| formula | case | theory | remark | result |
|---|---|---|---|---|
| gas-phase reaction HfCpCl3 + Si(OH)3(Si(OH)3) → Hf(Si(OH)3)CpCl2 + SiCl(OH)3 | second reactant: a molecular model of an oxygen vacancy, which is an Si-Si bond; surface modeled: silica | ωB97M-V//ωB97X-D3(BJ) | another of the model's groups binds in the highest saddle, which may lie too low | Eckart tunneling factor at the highest transition state (100 °C) 1; Eckart tunneling factor at the highest transition state (200 °C) 1; Eckart tunneling factor at the highest transition state (300 °C) 1; Eckart tunneling factor at the highest transition state (400 °C) 1 |
| vapor-phase conversion of Pt(PF3)3 into Pt(SiH3)2(PF3)3 via Si2H6 oxidative addition | - | ωB97M-V//ωB97X-D3(BJ) | - | Eckart tunneling factor at the highest transition state (100 °C) 1; Eckart tunneling factor at the highest transition state (200 °C) 1; Eckart tunneling factor at the highest transition state (300 °C) 1; Eckart tunneling factor at the highest transition state (400 °C) 1 |
| gas-phase ligand exchange Cu(iPr-amd) + BH3 → CuH + BH2N(C(CH3)(NCH(CH3)2))(CH(CH3)2) | iPr-amd: N,N'-diisopropylacetamidinate | ωB97M-V//ωB97X-D3(BJ) | - | Eckart tunneling factor at the highest transition state (100 °C) 1; Eckart tunneling factor at the highest transition state (200 °C) 1; Eckart tunneling factor at the highest transition state (300 °C) 1; Eckart tunneling factor at the highest transition state (400 °C) 1 |
| silylation channel of the gas-phase InCl3 + SiHCl3 reaction leading to In(SiCl3)Cl2 + HCl | - | ωB97M-V//ωB97X-D3(BJ) | - | Eckart tunneling factor at the highest transition state (100 °C) 2.5; Eckart tunneling factor at the highest transition state (200 °C) 1.7; Eckart tunneling factor at the highest transition state (300 °C) 1.4; Eckart tunneling factor at the highest transition state (400 °C) 1.3 |
| the gas-phase ligand exchange RhCl3 + BH3 → RhHCl2 + BH2Cl | - | ωB97M-V//ωB97X-D3(BJ) | - | Eckart tunneling factor at the highest transition state (100 °C, singlet path) 1; Eckart tunneling factor at the highest transition state (200 °C, singlet path) 1; Eckart tunneling factor at the highest transition state (300 °C, singlet path) 1; Eckart tunneling factor at the highest transition state (400 °C, singlet path) 1 |
| the gas-phase reaction HfCp2Cl2 + SiH3NHSiH3 → Hf(N(SiH3)2)CpCl2 + CpH | second reactant: a molecular model of an imide bridge; surface modeled: silicon nitride | ωB97M-V//ωB97X-D3(BJ) | - | Eckart tunneling factor at the highest transition state (100 °C) 3; Eckart tunneling factor at the highest transition state (200 °C) 1.9; Eckart tunneling factor at the highest transition state (300 °C) 1.5; Eckart tunneling factor at the highest transition state (400 °C) 1.4 |
| gas-phase ligand exchange WH2Cp2 + AlCl3 → WHCp2Cl + AlHCl2 | - | ωB97M-V//ωB97X-D3(BJ) | - | Eckart tunneling factor at the highest transition state (100 °C) 1; Eckart tunneling factor at the highest transition state (200 °C) 1; Eckart tunneling factor at the highest transition state (300 °C) 1; Eckart tunneling factor at the highest transition state (400 °C) 1 |
| exchange reaction WOF4(g) + AlH3(g) → WH(O)F3(g) + AlH2F(g) | - | ωB97M-V//ωB97X-D3(BJ) | - | Eckart tunneling factor at the highest transition state (100 °C) 1; Eckart tunneling factor at the highest transition state (200 °C) 1; Eckart tunneling factor at the highest transition state (300 °C) 1; Eckart tunneling factor at the highest transition state (400 °C) 1 |
| reaction Zn(CH3)2(g) + SiH3N(CH3)2(g) → Zn(N(CH3)2)(CH3)(g) + SiH3CH3(g) (ligand exchange) | - | ωB97M-V//ωB97X-D3(BJ) | - | Eckart tunneling factor at the highest transition state (100 °C) 1.1; Eckart tunneling factor at the highest transition state (200 °C) 1; Eckart tunneling factor at the highest transition state (300 °C) 1; Eckart tunneling factor at the highest transition state (400 °C) 1 |
| gas-phase reaction WF6 + cyclo[NHSiH2NHSiH2] → W(NHSiH2NHSiH2F)F5 | second reactant: a molecular model of a silazane ring of two Si; surface modeled: silicon nitride | ωB97M-V//ωB97X-D3(BJ) | - | Eckart tunneling factor at the highest transition state (100 °C) 1; Eckart tunneling factor at the highest transition state (200 °C) 1; Eckart tunneling factor at the highest transition state (300 °C) 1; Eckart tunneling factor at the highest transition state (400 °C) 1 |
| gas-phase reaction WF6 + Si(NH2)4 → W(NHSi(NH2)3)F5 + HF | second reactant: a molecular model of an amino group; surface modeled: silicon nitride | ωB97M-V//ωB97X-D3(BJ) | another of the model's groups binds in the highest saddle, which may lie too low | Eckart tunneling factor at the highest transition state (100 °C) 1.2; Eckart tunneling factor at the highest transition state (200 °C) 1.1; Eckart tunneling factor at the highest transition state (300 °C) 1.1; Eckart tunneling factor at the highest transition state (400 °C) 1.1 |
| protolytic elimination of HI from TaI5 + N2H4 to form Ta(NH2NH)I4 in the gas phase | - | ωB97M-V//ωB97X-D3(BJ) | - | Eckart tunneling factor at the highest transition state (100 °C) 1; Eckart tunneling factor at the highest transition state (200 °C) 1; Eckart tunneling factor at the highest transition state (300 °C) 1; Eckart tunneling factor at the highest transition state (400 °C) 1 |
| protolytic elimination of HF from WF6 + CH3OH to form W(CH3O)F5 in the gas phase | - | ωB97M-V//ωB97X-D3(BJ) | - | Eckart tunneling factor at the highest transition state (100 °C) 1.1; Eckart tunneling factor at the highest transition state (200 °C) 1; Eckart tunneling factor at the highest transition state (300 °C) 1; Eckart tunneling factor at the highest transition state (400 °C) 1 |
| gas-phase abstraction Rh(cod)Cp + CH3 → Rh(cyclo[CH2CH2CHCHCH2CHCHCH])Cp + CH4 | cod: 1,5-cyclooctadiene | ωB97M-V//ωB97X-D3(BJ) | - | Eckart tunneling factor at the highest transition state (100 °C) 5.6; Eckart tunneling factor at the highest transition state (200 °C) 2.8; Eckart tunneling factor at the highest transition state (300 °C) 2; Eckart tunneling factor at the highest transition state (400 °C) 1.6 |
| the gas-phase ligand exchange Cu(Me-amd) + Si2H6 → CuH + CH3NC(CH3)N(CH3)SiH2SiH3 | Me-amd: N,N'-dimethylacetamidinate | ωB97M-V//ωB97X-D3(BJ) | - | Eckart tunneling factor at the highest transition state (100 °C) 1; Eckart tunneling factor at the highest transition state (200 °C) 1; Eckart tunneling factor at the highest transition state (300 °C) 1; Eckart tunneling factor at the highest transition state (400 °C) 1 |
| gas-phase abstraction reaction of GeCl2 with SiH3 to give GeCl and SiH3Cl | - | ωB97M-V//ωB97X-D3(BJ) | - | Eckart tunneling factor at the highest transition state (100 °C) 1; Eckart tunneling factor at the highest transition state (200 °C) 1; Eckart tunneling factor at the highest transition state (300 °C) 1; Eckart tunneling factor at the highest transition state (400 °C) 1 |
| gas-phase insertion MoH2Cp2 + SiH2 → MoH(SiH3)Cp2 | - | ωB97M-V//ωB97X-D3(BJ) | - | Eckart tunneling factor at the highest transition state (100 °C) 1; Eckart tunneling factor at the highest transition state (200 °C) 1; Eckart tunneling factor at the highest transition state (300 °C) 1; Eckart tunneling factor at the highest transition state (400 °C) 1 |
| exchange reaction GaF3(g) + AlH3(g) → GaHF2(g) + AlH2F(g) | - | ωB97M-V//ωB97X-D3(BJ) | - | Eckart tunneling factor at the highest transition state (100 °C) 1; Eckart tunneling factor at the highest transition state (200 °C) 1; Eckart tunneling factor at the highest transition state (300 °C) 1; Eckart tunneling factor at the highest transition state (400 °C) 1 |
| gas-phase ligand exchange Ru(C2H5)Cp(CO)2 + SiH3N(CH3)2 → Ru(N(CH3)2)Cp(CO)2 + SiH3CH2CH3 | - | ωB97M-V//ωB97X-D3(BJ) | - | Eckart tunneling factor at the highest transition state (100 °C) 1.1; Eckart tunneling factor at the highest transition state (200 °C) 1; Eckart tunneling factor at the highest transition state (300 °C) 1; Eckart tunneling factor at the highest transition state (400 °C) 1 |
| gas-phase abstraction Rh(Me-amd)(CO)2 + H → Rh(CH3NC(CH2)NCH3)(CO)2 + H2 | Me-amd: N,N'-dimethylacetamidinate | ωB97M-V//ωB97X-D3(BJ) | - | Eckart tunneling factor at the highest transition state (100 °C) 4.9; Eckart tunneling factor at the highest transition state (200 °C) 2.6; Eckart tunneling factor at the highest transition state (300 °C) 1.9; Eckart tunneling factor at the highest transition state (400 °C) 1.6 |
| gas-phase reaction HfI4 + Si(OH)(OSiH3)3 → Hf(OH)I3 + SiI(OSiH3)3 | second reactant: a molecular model of a lone silanol; surface modeled: silica | ωB97M-V//ωB97X-D3(BJ) | another of the model's groups binds in the highest saddle, which may lie too low | Eckart tunneling factor at the highest transition state (100 °C) 1; Eckart tunneling factor at the highest transition state (200 °C) 1; Eckart tunneling factor at the highest transition state (300 °C) 1; Eckart tunneling factor at the highest transition state (400 °C) 1 |
| exchange reaction MoO2I2(g) + SiH(CH3)3(g) → MoH(O)2I(g) + SiI(CH3)3(g) | - | ωB97M-V//ωB97X-D3(BJ) | - | Eckart tunneling factor at the highest transition state (100 °C) 1; Eckart tunneling factor at the highest transition state (200 °C) 1; Eckart tunneling factor at the highest transition state (300 °C) 1; Eckart tunneling factor at the highest transition state (400 °C) 1 |
| the gas-phase ligand exchange TiCl4 + SiH3N(CH3)2 → Ti(N(CH3)2)Cl3 + SiH3Cl | - | ωB97M-V//ωB97X-D3(BJ) | - | Eckart tunneling factor at the highest transition state (100 °C) 1; Eckart tunneling factor at the highest transition state (200 °C) 1; Eckart tunneling factor at the highest transition state (300 °C) 1; Eckart tunneling factor at the highest transition state (400 °C) 1 |
| vapor-phase conversion of RhCl(CO) into RhH(CH3)Cl(CO) via CH4 oxidative addition | - | ωB97M-V//ωB97X-D3(BJ) | - | Eckart tunneling factor at the highest transition state (100 °C, singlet path) 1.6; Eckart tunneling factor at the highest transition state (200 °C, singlet path) 1.4; Eckart tunneling factor at the highest transition state (300 °C, singlet path) 1.2; Eckart tunneling factor at the highest transition state (400 °C, singlet path) 1.2 |
| exchange reaction GeH4(g) + AlCl3(g) → GeH3Cl(g) + AlHCl2(g) | - | ωB97M-V//ωB97X-D3(BJ) | - | Eckart tunneling factor at the highest transition state (100 °C) 1; Eckart tunneling factor at the highest transition state (200 °C) 1; Eckart tunneling factor at the highest transition state (300 °C) 1; Eckart tunneling factor at the highest transition state (400 °C) 1 |
| gas-phase oxidative addition Ir(C2H4)(acac) + NH3 → IrH(C2H4)(acac)(NH2) | acac: acetylacetonate | ωB97M-V//ωB97X-D3(BJ) | - | Eckart tunneling factor at the highest transition state (100 °C) 1; Eckart tunneling factor at the highest transition state (200 °C) 1; Eckart tunneling factor at the highest transition state (300 °C) 1; Eckart tunneling factor at the highest transition state (400 °C) 1 |
| the gas-phase ligand exchange TaCl5 + SiH3N(CH3)2 → Ta(N(CH3)2)Cl4 + SiH3Cl | - | ωB97M-V//ωB97X-D3(BJ) | - | Eckart tunneling factor at the highest transition state (100 °C) 1; Eckart tunneling factor at the highest transition state (200 °C) 1; Eckart tunneling factor at the highest transition state (300 °C) 1; Eckart tunneling factor at the highest transition state (400 °C) 1 |
| the gas-phase protolysis MoO2I2 + HCl → MoO2ClI + HI | - | ωB97M-V//ωB97X-D3(BJ) | - | Eckart tunneling factor at the highest transition state (100 °C) 1.3; Eckart tunneling factor at the highest transition state (200 °C) 1.2; Eckart tunneling factor at the highest transition state (300 °C) 1.1; Eckart tunneling factor at the highest transition state (400 °C) 1.1 |
| silylation channel of the gas-phase MoO2Br2 + SiH2Cl2 reaction leading to MoO2(SiHCl2)Br + HBr | - | ωB97M-V//ωB97X-D3(BJ) | - | Eckart tunneling factor at the highest transition state (100 °C) 1.1; Eckart tunneling factor at the highest transition state (200 °C) 1.1; Eckart tunneling factor at the highest transition state (300 °C) 1.1; Eckart tunneling factor at the highest transition state (400 °C) 1 |
| exchange reaction Nb(CH3O)5(g) + Si2H6(g) → NbH(CH3O)4(g) + CH3OSiH2SiH3(g) | - | ωB97M-V//ωB97X-D3(BJ) | - | Eckart tunneling factor at the highest transition state (100 °C) 1; Eckart tunneling factor at the highest transition state (200 °C) 1; Eckart tunneling factor at the highest transition state (300 °C) 1; Eckart tunneling factor at the highest transition state (400 °C) 1 |
| gas-phase reaction MoO2Br2 + B(OH)(OSiH3)2 → MoO2(OB(OSiH3)2)Br + HBr | second reactant: a molecular model of boron's hydroxyl; surface modeled: silica | ωB97M-V//ωB97X-D3(BJ) | another of the model's groups binds in the highest saddle, which may lie too low | Eckart tunneling factor at the highest transition state (100 °C) 1.6; Eckart tunneling factor at the highest transition state (200 °C) 1.3; Eckart tunneling factor at the highest transition state (300 °C) 1.2; Eckart tunneling factor at the highest transition state (400 °C) 1.2 |
| gas-phase oxidative-addition reaction [Ir(acac)(CO)] + CH4 → [IrH(acac)(CH3)(CO)] | acac: acetylacetonate | ωB97M-V//ωB97X-D3(BJ) | - | Eckart tunneling factor at the highest transition state (100 °C) 1; Eckart tunneling factor at the highest transition state (200 °C) 1; Eckart tunneling factor at the highest transition state (300 °C) 1; Eckart tunneling factor at the highest transition state (400 °C) 1 |